Computed values

## HfCd5MgO8 (space group Immm, #71)
HSE results
remark: doubtful: it includes the strain energy of another functional's geometry
alloy formation enthalpy from the Fm-3m parent compounds Mg6HfO8 and Cd6HfO8: 26.16 meV per atom